Hf<sub>2</sub>NNiZn (101) surface [P4/nmm], 13.0 Å thick | DFT-HSE06 | average DOS within approximately ±0.2 eV of the Fermi level 0.415 states/eV per atom